Calculated properties

Formula; Space group; Case; Functional; Remark; Result
ZnInGaO4; R3m; Fe on Zn's site, ordered model, charge +1, 5 unpaired electrons, no free-carrier scattering, 1e20 defects/cm³; HSE06 (partly with r2SCAN force constants) + T-matrix and Boltzmann transport; "the same calculation in r2SCAN missed its lab check on dopants that give free carriers; the defect's scattering is probably a little low; leaves out scattering by the defect's spin or reorientation; the real, disordered material conducts heat much less well"; "300 K lattice thermal conductivity k_⊥c 27.0 W m-1 K-1; lattice contribution to the thermal conductivity in the c direction at 300 K 19.1 W m-1 K-1"
the gas-phase dissociative electron attachment e⁻ + Se(NMe2)2 → Se(NMe2) + NMe2⁻; -; -; PBE0-D3(BJ)//ωB97X-D3(BJ); not checked against measurements; thermochemical reaction threshold ΔE(0 K) 1.30 eV
α-cristobalite SiO2(101) surface with 4.9 single silanol groups per nm²; -; "C atom (bonded to 3 H and C; one of 4 alike) of intact adsorbed Ti(OEt)4, adsorbed at an areal density of 0.61/nm²"; r2SCAN on r2SCAN+rVV10 geometries; -; "ground-state Bader charge of C 0.09 e; Bader charge on core-ionised C, counting the hole's positive charge -1.09 e; number of electrons gained by the adsorbate on core-hole formation from Bader analysis, which overestimates the charge transfer 0.05; initial-state C 1s CLS range over like atoms (max − min) 0.09 eV"
uncovered (0001) face of ruthenium; -; "band of the Ru-C stretch of CH bonded to two C and Ru (mixed with the skeletal bend at CH bonded to two C and Ru; the higher in wavenumber of 2 such; one mode per cell) at the reacting site after the step aniline → NHPh* + H* (aniline dissociates at a bond to H), 1.0 nm² supercell"; DFT-PBEsol; "such values missed their lab check in r2SCAN+rVV10; the product may have lower forms"; band position (harmonic approximation) 534 cm-1
amorphous HfO2 with 6.7 OH per nm²; -; "reaction O-[C6H11]* + HfCp(NMe2)3 → O-Hf(C5H5)(NMe2)2* + [C6H11]NMe2 (HfCp(NMe2)3 = (cyclopentadienyl)tris(dimethylamido)hafnium) at a full inhibitor layer of 3-hexyne (bound by hexyne + H* → C6H11*; 2.5 per nm²), less one molecule per cell,, 1.19 nm² cell"; rev-vdW-DF2//r2SCAN+rVV10; "not checked against measurements; an unconfirmed saddle; one patch of a glass that a learned potential made"; "apparent barrier (transition state vs. separated reactants) 0.69 eV; transition-state energy relative to the adsorbed state 1.67 eV"
hydrogen-terminated silicon (100)-(2×1) with one hydrogen atom at each end of every dimer; -; band of the antisymmetric C-H stretch of CH2 bonded to C and N (one mode per cell) at the reacting site after the step Si-H* + Hf(NEtMe)4 → Si-Hf(NEtMe)3* + HNEtMe, 1.2 nm² supercell; rev-vdW-DF2; the product may have lower forms; band position (harmonic approximation) 2862 cm-1
amorphous InGaZnO_x (In/Ga/Zn molar ratio 2/1/2); -; "In atom (bonded to 6 O; 2.66 Å from the defect) at interstitial H (charge -1; as H on metal; nearest metals Ga at 1.7 Å, Ga at 1.8 Å, In at 2.7 Å, Zn at 3.0 Å and Ga at 3.3 Å)"; LAK on r2SCAN geometries; "such values missed their lab check, which had only other elements; a learned potential made the glass; usually not the lowest form at this charge"; ¹¹⁵In NQCC (C_Q) 170 MHz
clean (110) facet of Mo; -; "reaction ZnEt2 → C4H9Zn* + H* (by C-H scission; ZnEt2 = diethylzinc), 1.12 nm² surface unit cell"; optB88-vdW//r2SCAN+rVV10; "not checked against measurements; other bonds change too"; ΔE_r for forming the adsorbed products from the non-interacting reactants, with the surface annealed -2.74 eV